Computed values

| Compound | Symmetry | Functional | Result |
|---|---|---|---|
| Cs3KCu2As2 | Pm, no. 6 | r2SCAN+rVV10 | n-type DOS effective mass 0.43 m_e; conduction-band effective DOS at 300 K 7e+18 cm^-3; CB1–CB2 separation 0.57 eV; hole effective mass mh* 1.7 m_e; hole DOS effective mass 1.7 m_e; valence band effective density of states Nv at 300 K 5.7e+19 cm^-3 |
| GdScCCl2 | P3m1, no. 156 | r2SCAN+rVV10 | n-type DOS effective mass 1.1 m_e; conduction-band effective DOS at 300 K 2.9e+19 cm^-3; gap to the next-higher conduction band in the same spin channel 3.08 eV; opposite-spin CB edge relative to the overall CB minimum 0.32 eV; hole effective mass mh* 2.4 m_e; hole DOS effective mass 2.9 m_e |
| LaPaGe2O8 | I-4m2 | r2SCAN meta-GGA | n-type DOS effective mass 31 m_e; conduction-band effective DOS at 300 K 4.2e+21 cm^-3; CB1–CB2 separation 0.01 eV; hole effective mass mh* 1.1 m_e; hole DOS effective mass 4.9 m_e; valence band effective density of states Nv at 300 K 2.7e+20 cm^-3 |
| Li3Cd2RuO6 | C2/m, no. 12 | r2SCAN meta-GGA | n-type DOS effective mass 7.5 m_e; conduction-band effective DOS at 300 K 5.2e+20 cm^-3; gap to the next-higher conduction band in the same spin channel 0.12 eV; hole effective mass mh* 4.3 m_e; hole DOS effective mass 6.2 m_e; valence band effective density of states Nv at 300 K 3.9e+20 cm^-3 |
| BiAm3Sn4O14 | R-3m, no. 166 | r2SCAN meta-GGA | n-type DOS effective mass 4.7 m_e; conduction-band effective DOS at 300 K 2.6e+20 cm^-3; gap to the next-higher conduction band in the same spin channel 0.06 eV; opposite-spin CB edge relative to the overall CB minimum 1.08 eV; hole effective mass mh* 4.8 m_e; hole DOS effective mass 4.5 m_e |
| Sr2EuPaO6 | C2/m, no. 12 | r2SCAN meta-GGA | n-type DOS effective mass 12 m_e; conduction-band effective DOS at 300 K 1.1e+21 cm^-3; gap to the next-higher conduction band in the same spin channel 2.51 eV; opposite-spin CB edge relative to the overall CB minimum 2.59 eV; hole effective mass mh* 2.5 m_e; hole DOS effective mass 1.4 m_e |
| TlFeCrF6 | Cc, no. 9 | r2SCAN+U | n-type DOS effective mass 7.8 m_e; conduction-band effective DOS at 300 K 5.5e+20 cm^-3; gap to the next-higher conduction band in the same spin channel 0.00 eV; opposite-spin CB edge relative to the overall CB minimum 0.77 eV; hole DOS effective mass 35 m_e; valence band effective density of states Nv at 300 K 5.2e+21 cm^-3 |
| NiMn2(PO4)3 | C2, no. 5 | r2SCAN+U | n-type DOS effective mass 2.2 m_e; conduction-band effective DOS at 300 K 8.4e+19 cm^-3; gap to the next-higher conduction band in the same spin channel 0.23 eV; hole effective mass mh* 2.7 m_e; hole DOS effective mass 5.7 m_e; valence band effective density of states Nv at 300 K 3.4e+20 cm^-3 |
| Cu2WO5 | C2/m, no. 12 | r2SCAN meta-GGA | n-type DOS effective mass 7.4 m_e; conduction-band effective DOS at 300 K 5.1e+20 cm^-3; gap to the next-higher conduction band in the same spin channel 0.00 eV; hole effective mass mh* 5.5 m_e; hole DOS effective mass 5.6 m_e; valence band effective density of states Nv at 300 K 3.3e+20 cm^-3 |
| FrAsP2O8 | P-3, no. 147 | r2SCAN meta-GGA | n-type DOS effective mass 1.2 m_e; conduction-band effective DOS at 300 K 3.2e+19 cm^-3; CB1–CB2 separation 2.55 eV; hole effective mass mh* 4.1 m_e; hole DOS effective mass 7.8 m_e; valence band effective density of states Nv at 300 K 5.4e+20 cm^-3 |
| ThB4O8 | C2/c | r2SCAN meta-GGA | n-type DOS effective mass 13 m_e; conduction-band effective DOS at 300 K 1.2e+21 cm^-3; CB1–CB2 separation 0.00 eV; hole effective mass mh* 3.2 m_e; hole DOS effective mass 4.9 m_e; valence band effective density of states Nv at 300 K 2.7e+20 cm^-3 |
| InTa3O9 | P2_1/m, no. 11 | r2SCAN meta-GGA | n-type DOS effective mass 1.1 m_e; conduction-band effective DOS at 300 K 2.8e+19 cm^-3; CB1–CB2 separation 0.42 eV; hole effective mass mh* 2.5 m_e; hole DOS effective mass 3.9 m_e; valence band effective density of states Nv at 300 K 1.9e+20 cm^-3 |